DFT results

Zr8N8TeSe3 (Imm2) / r2SCAN / enthalpy of mixing ΔH_mix from the P63/mmc end members Zr2N2Se and Zr2N2Te: 9.030 meV atom⁻¹